Calculated properties

Q: What does TM give for ordered AgInS₀.₅TeSe₀.₅ (space group No. 5) (remark: doubtful: this method may have relaxed the cell to another structure than the given one)?
A: The directionally averaged hole effective mass (harmonic mean) is 0.236 mₑ and the ΔH_mix relative to Ag₂In₂STe₃ (C2) and Ag₂In₂SSe₃ (C2) is 5.333 meV per atom.